Simulation summary

r2SCAN-D4/SMD//B3LYP-D4 predicts that the aqueous oxidation of the Si-Si bond of Si(OH)3-SiH3 (a cluster model of silicon) by H2O2 with F⁻ (3 further explicit waters, etchant at 1 mol/L, its parts already together, an alternative to the lowest path found, multistep oxidation) (remark: this method missed its lab check) has a Gibbs energy barrier at 25 °C (largest rise from the reactants or any minimum reached first) of 48.2 kJ/mol.

LC-ωPBE-D3(BJ)/SMD//B3LYP-D4 gives the wet-etch step in which aqueous HF₂⁻ cleaves the SiC or SiCO model cluster Si(OH)₃-CH₂SiH₃ at the Si-C bond (6 further explicit waters, etchant at 1 mol/L, associative path) (remark: this method missed its lab check) a Gibbs energy barrier at 25 °C (largest rise from the reactants or any minimum reached first) of 162.7 kJ/mol and a log10 of the Eyring rate per bond in s⁻¹ (25 °C, 1 mol/L of etchant) of -15.7.

ωB97M-V/SMD//B3LYP-D4 gives the aqueous cleavage of the Si-N bond of Si(OH)3-N(SiH3)2 (a cluster model of silicon nitride) by water (helped by NH3) (3 further explicit waters, etchant at 1 mol/L, an alternative to the lowest path found, associative path) (remark: this method missed its lab check; ωB97M-V's Si-N barriers are far below those from measured etch rates) a Gibbs energy barrier at 25 °C (largest rise from the reactants or any minimum reached first) of 77.6 kJ/mol.

r2SCAN-D4/SMD//B3LYP-D4 gives aqueous-phase scission of the molybdenum–oxygen bond in MoO₂(OH)-OMoO₂OH (a molecular model for MoO₃) by the HF₂⁻ ion (3 further explicit waters, etchant at 1 mol/L, a path on which the metal first binds the new group) (remark: this method missed its lab check; rough, as its top isn't a saddle; the metal has fewer neighbors than in many solids, so may react far more easily than its film; the metal may hold too few waters; ωB97M-V's barriers on metals are below measured ones; forms with a further bridge, which can be much lower, were left out) a Gibbs energy barrier at 25 °C (largest rise from the reactants or any minimum reached first) of 31.3 kJ/mol and a log10 of the Eyring rate per bond in s⁻¹ (25 °C, 1 mol/L of etchant) of 7.3.

ωB97M-V/SMD//B3LYP-D4 predicts that the reaction of HF₂⁻(aq) with the low-k SiOCH model cluster Si(OH)₂F-CH₃ that cleaves the Si–C bond (3 further explicit waters, etchant at 1 mol/L, direct path with no adduct) (remark: this method missed its lab check) has a Gibbs energy barrier at 25 °C (largest rise from the reactants or any minimum reached first) of 142.7 kJ/mol, a log10 of the Eyring rate per bond in s⁻¹ (25 °C, 1 mol/L of etchant) of -12.2 and a log10 of the second-order Eyring rate constant per bond in L mol⁻¹ s⁻¹ (25 °C, dilute limit) of -12.2.

PBE0-D3(BJ)/SMD//B3LYP-D4 predicts that the Si-Si bond-breaking attack of H₂F₃⁻(aq) on the Si(SiH₃)F₂-SiH₃ cluster model of silicon (3 further explicit waters, etchant at 1 mol/L, an alternative to the lowest path found, associative path) (remark: this method missed its lab check; rough, as a constrained structure stands in for a saddle) has a Gibbs energy barrier at 25 °C (largest rise from the reactants or any minimum reached first) of 75.8 kJ/mol.

PBE0-D3(BJ)/SMD//B3LYP-D4 gives the oxidative attack of H₂O₂ on the Si–Ge bond of the SiH(OH)₂–GeH₃ cluster model of SiGe in water (3 further explicit waters, etchant at 1 mol/L, multistep oxidation) (remark: this method missed its lab check; ωB97M-V's barriers for Ge and SiGe are far above those from measured etch rates) a Gibbs energy barrier at 25 °C (largest rise from the reactants or any minimum reached first) of 75.8 kJ/mol and a log10 of the Eyring rate per bond in s⁻¹ (25 °C, 1 mol/L of etchant) of -0.5.

r2SCAN-D4/SMD//B3LYP-D4 gives the acid hydrolysis of the Si-O bond in the silicon oxynitride cluster model Si(NHSiH₃)₂(OH)-OSiH₃ by aqueous H₃O⁺ (3 further explicit waters, etchant at 1 mol/L, associative path) (remark: this method missed its lab check) a Gibbs energy barrier at 25 °C (largest rise from the reactants or any minimum reached first) of 58.6 kJ/mol and a log10 of the Eyring rate per bond in s⁻¹ (25 °C, 1 mol/L of etchant) of 2.5.

ωB97M-V/SMD//B3LYP-D4 predicts that the aqueous cleavage of the Si-O bond of Si(OH)3-OSi(OH)3 (a cluster model of SiO2) by H3PO4 with H3O⁺ (3 further explicit waters, etchant at 1 mol/L, its parts already together, an alternative to the lowest path found, associative path) (remark: this method missed its lab check) has a Gibbs energy barrier at 25 °C (largest rise from the reactants or any minimum reached first) of 68.4 kJ/mol.

ωB97M-V/SMD//B3LYP-D4 predicts that the aqueous cleavage of the Si-O bond of SiF2-O in the ring SiF2O(SiH2O) (a cluster model of strained SiO2) by HF (3 further explicit waters, etchant at 1 mol/L, an alternative to the lowest path found, associative path) (remark: this method missed its lab check; rough, as a constrained structure stands in for a saddle) has a Gibbs energy barrier at 25 °C (largest rise from the reactants or any minimum reached first) of 34.5 kJ/mol.

PBE0-D3(BJ)/SMD//B3LYP-D4 predicts that Si-Si dimer bond cleavage by aqueous HF₂⁻ at SiF-Si in the H-terminated nine-atom Si(100) cage cluster model of silicon (3 further explicit waters, etchant at 1 mol/L, associative path) (remark: this method missed its lab check) has a Gibbs energy barrier at 25 °C (largest rise from the reactants or any minimum reached first) of 67.7 kJ/mol and a log10 of the Eyring rate per bond in s⁻¹ (25 °C, 1 mol/L of etchant) of 0.9.

PBE0-D3(BJ)/SMD//B3LYP-D4 gives HCl-mediated Ga–N bond scission in the GaN model cluster Ga(OH)₂(H₂O)-NH₂ in water (3 further explicit waters, etchant at 1 mol/L, its parts already together, a path on which the metal first binds the new group) (remark: this method missed its lab check; the metal has fewer neighbors than in many solids, so may react far more easily than its film; the metal may hold too few waters; ωB97M-V's barriers on metals are below measured ones) a Gibbs energy barrier at 25 °C (largest rise from the reactants or any minimum reached first) of 42.9 kJ/mol and a log10 of the Eyring rate per bond in s⁻¹ (25 °C, 1 mol/L of preassociated etchant) of 5.3.

PBE0-D3(BJ)/SMD//B3LYP-D4 gives the aqueous oxidation of the Si-Si bond of SiH2(OH)-SiH2PH2 (a cluster model of phosphorus-doped silicon) by peracetic acid (3 further explicit waters, etchant at 1 mol/L, multistep oxidation) (remark: this method missed its lab check) a Gibbs energy barrier at 25 °C (largest rise from the reactants or any minimum reached first) of 73.8 kJ/mol and a log10 of the Eyring rate per bond in s⁻¹ (25 °C, 1 mol/L of etchant) of -0.1.

ωB97M-V/C-PCM//B3LYP-D4 gives the aqueous cleavage of the Si-F bond of SiH3-F by OH⁻ (3 further explicit waters, etchant at 1 mol/L, associative path) (remark: this method missed its lab check; rough, as its top isn't a saddle) a Gibbs energy barrier at 25 °C (largest rise from the reactants or any minimum reached first) of 34.8 kJ/mol and a log10 of the Eyring rate per bond in s⁻¹ (25 °C, 1 mol/L of etchant) of 6.7.

LC-ωPBE-D3(BJ)/SMD//B3LYP-D4 predicts that the breaking of the germanium–germanium bond in GeH₂(GeH₃)-GeH₃ (a molecular model of germanium) by the HF₂⁻ anion with the NH₄⁺ cation in water (3 further explicit waters, etchant at 1 mol/L, its parts already together, an alternative to the lowest path found, direct path with no adduct) (remark: this method missed its lab check; rough, as a constrained structure stands in for a saddle; ωB97M-V's barriers for Ge and SiGe are far above those from measured etch rates) has a Gibbs energy barrier at 25 °C (largest rise from the reactants or any minimum reached first) of 174.3 kJ/mol.

r2SCAN-D4/SMD//B3LYP-D4 gives H₂O₂-induced Ge–Ge bond oxidation in a GeH₂F-GeH₃ cluster modeling elemental Ge under aqueous conditions (3 further explicit waters, etchant at 1 mol/L, multistep oxidation) (remark: this method missed its lab check; ωB97M-V's barriers for Ge and SiGe are far above those from measured etch rates) a Gibbs energy barrier at 25 °C (largest rise from the reactants or any minimum reached first) of 81.8 kJ/mol and a log10 of the Eyring rate per bond in s⁻¹ (25 °C, 1 mol/L of etchant) of -1.5.

r2SCAN-D4/SMD//B3LYP-D4 predicts that the aqueous cleavage of the Si-O bond of Si-OH at a corner of the cage Si4O6, whose other corners bear H (a cluster model of SiO2) by HF with H3O⁺ (3 further explicit waters, etchant at 1 mol/L, its parts already together, associative path) (remark: this method missed its lab check) has a Gibbs energy barrier at 25 °C (largest rise from the reactants or any minimum reached first) of 46.1 kJ/mol and a log10 of the Eyring rate per bond in s⁻¹ (25 °C, 1 mol/L of preassociated etchant) of 4.7.

PBE0-D3(BJ)/SMD//B3LYP-D4 predicts that the oxidative attack of H₂O₂ on the Si–Ge bond of the Si(OH)₃–GeH₃ cluster model of SiGe in water (3 further explicit waters, etchant at 1 mol/L, an alternative to the lowest path found, multistep oxidation) (remark: this method missed its lab check; ωB97M-V's barriers for Ge and SiGe are far above those from measured etch rates) has a Gibbs energy barrier at 25 °C (largest rise from the reactants or any minimum reached first) of 80.9 kJ/mol.

ωB97M-V/C-PCM//B3LYP-D4 predicts that HF-induced splitting of Si(OSiH₃)(OH)₂-OH (SiO₂ model cluster) at its Si–O bond with H₃O⁺ as co-reactant under aqueous conditions (3 further explicit waters, etchant at 1 mol/L, its parts already together, an alternative to the lowest path found, associative path) (remark: this method missed its lab check) has a Gibbs energy barrier at 25 °C (largest rise from the reactants or any minimum reached first) of 76.9 kJ/mol.

ωB97M-V/SMD//B3LYP-D4 predicts that HF-induced splitting of SiF₃-OSi(OH)₂F (SiO₂ model cluster) at its Si–O bond with H₃O⁺ as co-reactant under aqueous conditions (3 further explicit waters, etchant at 1 mol/L, its parts already together, associative path) (remark: this method missed its lab check) has a Gibbs energy barrier at 25 °C (largest rise from the reactants or any minimum reached first) of 41.1 kJ/mol and a log10 of the Eyring rate per bond in s⁻¹ (25 °C, 1 mol/L of preassociated etchant) of 5.6.

ωB97M-V/C-PCM//B3LYP-D4 predicts that the aqueous reaction SiF₃-N(SiH₃)₂ + HF + H₃PO₄ (Si–N cleavage, silicon nitride cluster model) (3 further explicit waters, etchant at 1 mol/L, its parts already together, an alternative to the lowest path found, associative path) (remark: this method missed its lab check; ωB97M-V's Si-N barriers are far below those from measured etch rates) has a Gibbs energy barrier at 25 °C (largest rise from the reactants or any minimum reached first) of 61.5 kJ/mol.

PBE0-D3(BJ)/SMD//B3LYP-D4 gives the aqueous cleavage of the Si-O bond of SiF2-O in the ring SiF2O(SiH2O)4 (a cluster model of SiO2) by F⁻ (3 further explicit waters, etchant at 1 mol/L, an alternative to the lowest path found, associative path) (remark: this method missed its lab check) a Gibbs energy barrier at 25 °C (largest rise from the reactants or any minimum reached first) of 47.5 kJ/mol.

LC-ωPBE-D3(BJ)/SMD//B3LYP-D4 predicts that the hydrolysis of the Ge-Ge bond in GeF₃-GeH₃ (a cluster model of germanium) in aqueous solution (3 further explicit waters, in pure water, associative path) (remark: this method missed its lab check; ωB97M-V's barriers for Ge and SiGe are far above those from measured etch rates) has a Gibbs energy barrier at 25 °C (largest rise from the reactants or any minimum reached first) of 198.1 kJ/mol and a log10 of the Eyring rate per bond in s⁻¹ (25 °C, in pure water) of -21.9.

PBE0-D3(BJ)/SMD//B3LYP-D4 predicts that the aqueous oxidation of the Si-Si bond of Si(OSiH3)(SiH3)2-SiH3 (a cluster model of silicon under its native oxide) by peracetic acid (3 further explicit waters, etchant at 1 mol/L, multistep oxidation) (remark: this method missed its lab check) has a Gibbs energy barrier at 25 °C (largest rise from the reactants or any minimum reached first) of 88.6 kJ/mol and a log10 of the Eyring rate per bond in s⁻¹ (25 °C, 1 mol/L of etchant) of -2.7.